First-principles data

We ran GGA-PBEsol on Mn2Co3Al in Cmmm and found that its average DOS within approximately ±0.2 eV of the Fermi level is 0.440 states/eV per atom, its spin polarisation of the electronic states near the Fermi level is 89.56 % and its maximum atom-resolved spin moment is 2.624 μB. When HfW in P21/m (in the unit cell of TiW) is calculated with LAK, the average DOS within approximately ±0.2 eV of the Fermi level is 0.838 states/eV per atom and the average vF is 4.371 10⁵ m/s. When NiCuTe in F-43m ((001) biaxial strain, ε = -1%) is calculated with r²SCAN, the average DOS within approximately ±0.2 eV of the Fermi level is 0.507 states/eV per atom, the average vF is 6.075 10⁵ m/s, the total energy per atom referenced to zero strain is 1.109 meV per atom and the mean in-plane stress σ∥ (positive = tensile) is -0.917 GPa. When ordered Mg0.5Cd0.5Pt in I4/mmm is calculated with optB88-vdW, the average DOS within approximately ±0.2 eV of the Fermi level is 0.265 states/eV per atom and the average vF is 10.02 10⁵ m/s. We ran GGA-PBEsol on Al2MoVN4 in P3m1 and found that its average DOS within approximately ±0.2 eV of the Fermi level is 0.292 states/eV per atom. We ran GGA-PBEsol on ReCrB2 in Amm2 and found that its average DOS within approximately ±0.2 eV of the Fermi level is 0.599 states/eV per atom and its average vF is 4.345 10⁵ m/s. We ran optB88-vdW on SrCu4Ag in F-43m (in the unit cell of SrPd4Ag) and found that its average DOS within approximately ±0.2 eV of the Fermi level is 0.509 states/eV per atom. When HfAuNiZn in F-43m is calculated with SCAN, the average DOS within approximately ±0.2 eV of the Fermi level is 0.552 states/eV per atom and the average vF is 5.501 10⁵ m/s. When LaYS2 in R3m is calculated with HSE, the average DOS within approximately ±0.2 eV of the Fermi level is 0.181 states/eV per atom and the average vF is 4.189 10⁵ m/s. When HfPdCuIn in F-43m (+1.5% biaxial strain in the (110) plane) is calculated with r2SCAN-L, the average DOS within approximately ±0.2 eV of the Fermi level is 0.403 states/eV per atom, the average vF is 5.118 10⁵ m/s, the total energy per atom referenced to zero strain is 4.346 meV per atom and the mean in-plane stress σ∥ (positive = tensile) is 3.025 GPa. When MgLa2Al in Fm-3m (in the unit cell of MgY2Al) is calculated with SG4, the average DOS within approximately ±0.2 eV of the Fermi level is 0.695 states/eV per atom and the average vF is 3.699 10⁵ m/s. When Ca2AuCuP2 in P-6m2 ((10-10) biaxial strain, ε = -0.5%) is calculated with LDA, the average DOS within approximately ±0.2 eV of the Fermi level is 0.212 states/eV per atom.